At the ωB97M-V//ωB97X-D3(BJ) level, the dipolar dissociation (DD) channel e⁻ + WClBr → Br⁻ + [WCl]⁺ + e⁻ (gas phase) (remark: not checked against measurements; a ground state's spin is unsure) shows a thermochemical onset at 0 K of 8.53 eV.
According to rev-vdW-DF2 on r²SCAN+rVV10 geometries, the reaction Si-O + HCl → Si-Cl + H-O of one molecule with one Si-O bond in organosilicate glass (SiCOH) with one methyl group to each Si (modelled as Si22C22O33H66) (at one 1.61 Å bond picked as typical, with the attacked Si bonded to 3 O and 1 C, and the leaving O to 2 Si at an angle of 149° to the bond) (remark: the same calculation in r2SCAN+rVV10 missed its lab check on reaction energies; the glass is a bond-switching model) has an E(product) − E(empty glass) − E(free molecule) of 0.43 eV.
At the rev-vdW-DF2 level, the reaction Ta((CH3)3CN)(N(CH3)2)2(NH)* → Ta((CH3)3CN)(HN(CH3)2)(N(CH3)2)N* on N-terminated ε-TaN(10-11) (remark: this method missed its lab check) shows a reaction barrier measured from the adsorbed reactant of 1.13 eV.
According to r²SCAN+rVV10, a free-standing (-101) film of 8 cation layers cut from monoclinic (P21/c) Hf0.5Zr0.5O2 (Hf and Zr in alternate planes, with 1 × (O added as a peroxide) on each face per 35 Å² cell) (remark: not checked against measurements) has a γ_surf (mean of both faces, relative to the crystal and free O2 at 0 K) of 1.80 J m-2, an E_rel w.r.t. monoclinic P21/c bulk and O2(g) at 0 K of 491.6 meV per cation, an energy of the peroxide-bearing film minus that of the bare film and the O2 consumed, per added O of 0.158 eV, an unsigned vacuum potential jump ΔV_vac between opposite faces of 1.17 eV and an ionization energy shift with respect to the bare film (referenced to the bulk band edge, average of both faces) of 0.99 eV.
At the r²SCAN on HSE06 geometries level, a substitutional C impurity at the O site (C_O) in low quartz (SiO2) (charge 0, spin 1, about C1 symmetry, nucleus: O with 2 Si at 1.61 Å, 3.3 Å from the atom with the most spin) (remark: in a test radical the isotropic part was over 25% off the all-electron value) shows an isotropic ¹⁷O HFCC of -3.26 MHz and an axial component of the ¹⁷O hyperfine tensor, (A∥ − A_iso)/2 of -0.90 MHz.
According to harmonic transition-state theory on optB88-vdW//rev-vdW-DF2, formation of adsorbed CH3CHCH2 from Ir(CH2CHCH2)* and H*, leaving Ir*, on Al/Ir-terminated IrAl(110) (remark: the same calculation in rev-vdW-DF2 missed its lab check on barriers; a much lower path may exist) has a 200 °C forward rate constant per site at unit coverages, log10(k/s⁻¹) of -2.8, a 300 °C forward rate constant per site at unit coverages, log10(k/s⁻¹) of -0.2, a 400 °C forward rate constant per site at unit coverages, log10(k/s⁻¹) of 1.6 and a lg(k_rev/s⁻¹) at 300 °C, site-normalised, unit coverages of 7.8.
According to transition-state theory on r²SCAN+rVV10, the reaction HfCl4 → HfCl3* + Cl* at a full inhibitor layer of acetic acid (bound by AcOH → C2H3O2* + ½ H2; 7.2 per nm²) on clean Pt(111) (supercell area 1.67 nm², p_gas = 10 Pa) (remark: not checked against measurements; a higher saddle may lie on the way; from a constrained structure, not a true saddle; includes a rearrangement of the surface; the inhibitors move aside, over an unknown barrier; the top may be a constrained point on the way into the layer; with estimated vibrations) has a log10 A (s⁻¹), reaction from the adsorbed state, 250 °C of 12.1 and a decadic logarithm of the rate coefficient in s⁻¹ for reaction out of the adsorbed state at 250 °C of 8.0.
At the RPBE on r²SCAN+rVV10 geometries level, single Zn atom on freestanding GaS monolayer with one S vacancy in the top S layer (remark: the same calculation in r2SCAN+rVV10 missed its lab check; may not be converged) shows an energy at the penetration transition state, referenced to the free atom of 1.69 eV and a relative energy of the pass-through transition state (zero: adatom on pristine sheet) of 1.59 eV.
According to transition-state theory on rev-vdW-DF2//r²SCAN+rVV10, the reaction [C4H7O]* + MoO2Cl2 → Cl* + [C4H7O]MoO2Cl* at a full inhibitor layer of butanal (bound by butanal → C4H7O* + ½ H2; 5.6 per nm²) on clean (100)-oriented TiN surface (supercell area 1.78 nm², p_gas = 10 Pa) (remark: not checked against measurements; from a constrained structure, not a true saddle; the top may be a constrained point on the way into the layer; with estimated vibrations) has a log10(k_rev/s⁻¹) at 400 °C of 0.4.
At the detailed balance with unit sticking on optB88-vdW//rev-vdW-DF2 level, NiCl2* on Ni/Si-terminated NiSi(111) (remark: the same calculation in rev-vdW-DF2 missed its lab check on binding energies) shows a base-10 logarithm of the desorption rate constant in s⁻¹ at 200 °C of -25.1, a base-10 logarithm of the desorption rate constant in s⁻¹ at 300 °C of -17.8 and a base-10 logarithm of the desorption rate constant in s⁻¹ at 400 °C of -12.7.
At the rev-vdW-DF2 level, Al(CH3)2Cl adsorbed on Al-terminated θ-CuAl2(001) precovered with 2.2 acac per nm² (1.83 nm² cell, acac: acetylacetonate) (remark: the surface itself rearranges; the layer has a lower arrangement that the search missed) shows a shortest interfacial Cl–Al bond, adsorbate Cl to surface Al of 2.54 Å, a longest Al-C bond length in the adsorbate of 1.97 Å and an Al–Cl bond distance in the adsorbate of 2.31 Å.
At the r²SCAN level, a Zn atom (bonded to 5 O at 1.99 to 2.17 Å) in amorphous oxide with a metal composition of In:Ga:Zn = 1:4:1 (quenched, defect-free, sample ID 1) (remark: such values missed their lab check; a learned potential made the glass) shows an electric quadrupole interaction constant C_Q(⁶⁷Zn) of 8.8 MHz and a η (EFG) of 0.39.
At the GGA-PBEsol level, Cd on Al's site in B2 NiAl [Pm-3m] (remark: not checked against measurements) shows a defect relaxation volume of 5.9 Å³, a dE_f/dε for biaxial strain in the (001) plane, tension positive of -44 meV/% and a ∂E_form/∂ε for [100] uniaxial loading with free lateral relaxation, tensile strain positive of -13 meV/%.
At the r²SCAN+rVV10 level, formerly bare MgO(100) after exchanging 5.7 O per nm² for Cl at 2 Cl per O (1.41 nm² surface cell) (remark: a rebuilt layer, which a real surface needn't reach; from a provisional projection) shows an avg. ICOHP(Mg–O) before modification (intact back bonds, lifted surface Mg bound to 4 added Cl) of -1.41 eV and an ICOHP_avg of retained Mg–O back bonds following the modification step (lifted surface Mg coordinated by 4 introduced Cl) of -1.54 eV.
At the r²SCAN+rVV10 level, zinc blende GaN with Sc on 66.7% of the cation sites (stress-free, one quasi-random Sc32Ga16N48 cell) shows a volume per cation site of 26.62 Å³.
According to one-shot HSE06 on r²SCAN+rVV10 orbitals and geometries, a free-standing (110) film of 8 cation layers cut from cubic (fluorite, Fm-3m) CeO2 (with 1 NH3 taken up on each face per 42 Å² cell) (remark: not checked against measurements) has a γ_surf (mean of both faces, relative to the crystal and free NH3 at 0 K) of 0.92 J m-2, an energy relative to the bulk cubic (fluorite, Fm-3m) phase and free NH3 at 0 K of 298.5 meV per cation and a ΔE per adsorbed NH3 with respect to the clean film (negative when adsorption is favored) of -0.633 eV.
According to HSE06 (relaxed in HSE06), interstitial F in amorphous In-Ga-Zn-O with an In:Ga:Zn atomic ratio of 5:1:3 (electron chemical potential at the CBM, ½F2 as the reservoir) (remark: a learned potential made the glass; not checked against measurements) has a site-to-site standard deviation of the formation energy in charge state -1 of 0.29 eV.
According to scalar-relativistic PBE0, an isolated pair of neutral Br and Pb atoms (lowest electronic state found, relative to the separate atoms) (remark: not checked against measurements; lacks spin-orbit coupling, which matters here) has a pair interaction energy at an interatomic distance of 1.8 Å of 6.700 eV, a pair interaction energy at an interatomic distance of 2 Å of 0.630 eV, a pair interaction energy at an interatomic distance of 2.2 Å of -2.106 eV and a pair interaction energy at an interatomic distance of 2.4 Å of -3.181 eV.
According to r²SCAN, the fcc Al(111)/hcp Ru(0001)/fcc Al(111) heterostructure with an Ru thickness of 4 atomic planes (stack order bottom-up, strains within 3%, close-packed directions coincident, electrodes aligned) (remark: an idealized interface) has an interplanar spacing across the interface between the lower Al and the Ru of 2.02 Å and a smallest nearest-neighbour Al–Ru separation between the lower aluminum crystal and the ruthenium of 2.58 Å.
At the rev-vdW-DF2//r²SCAN+rVV10 level, MoCl5 adsorbed on a full inhibitor layer of bis(dimethylamino)dimethylsilane (bound by SiMe2(NMe2)2 + H* → SiC4H12N* + C2H7N; 2.0 per nm²) on amorphous TiO2 surface bearing 4.1 OH groups per nm² (1.46 nm² supercell) (remark: not checked against measurements; one patch of a glass that a learned potential made; the adsorbed precursor is ionized, so this holds only at about one per cell) shows a molecular E_ads, negative for exothermic adsorption of -0.74 eV.
At the RPBE on r²SCAN+rVV10 geometries level, one Rh atom on free-standing monolayer h-BN with a V_B + 3 O complex (single B vacancy, 3 rim atoms replaced by O) (remark: the same calculation in r2SCAN+rVV10 missed its lab check) shows a −ΔE_ads at the most stable site, relative to the free atom of 0.65 eV, an energy at the penetration transition state, referenced to the free atom of 0.71 eV, a most favourable site energy, adatom on the perfect sheet taken as zero of -0.06 eV and a relative energy of the pass-through transition state (zero: adatom on pristine sheet) of 1.31 eV.
According to r²SCAN, Be on Ga's site next to S on O's site in β-Ga2O3 [C2/m] (charge +3, at a 6-fold site of Ga and a 4-fold site of O, C1 but nearly Cs symmetry, local vibrational mode: the highest of 3) (remark: its lab check passed, but had no case like this; the structure may be metastable in r2SCAN) has an ω_harm of 919 cm-1, an ω_harm (³²S → ³⁴S at the defect S atom) of 913 cm-1 and a harmonic wavenumber after ¹⁶O → ¹⁸O isotopic substitution of one oxygen atom 1.58 Å from the defect's sulfur of 907 cm-1.
At the r²SCAN level, 4H-SiC (P63mc) with Bi on 6.25% of the Si sites (3.0×10²¹ cm⁻³) (periodic array of neutral dopants, site beside 4 C (quasi-cubic), at the undoped r2SCAN lattice, site symmetry 3m) (remark: not checked against measurements; another form is close in energy, and other methods may prefer it) shows an average Bi nearest-neighbor distance of 2.133 Å, a minimum nearest-neighbour distance of Bi of 2.125 Å, a d_max(Bi–NN) of 2.159 Å, a Bi offset from the regular lattice position of 0.05 Å, an average nearest-neighbor distance of the replaced atom in the undoped crystal of 1.885 Å and an average relative change in lattice parameter for an unconstrained cell of 1.501 %.
According to vdW-DF2, hexafluoroacetylacetone (enol) adsorbed on bare Ir(111) (not dissociated, surface concentration 0.98E14 cm-2) (remark: the same calculation in r2SCAN+rVV10 missed its lab check) has a ΔE_ads (negative means binding) of -0.45 eV.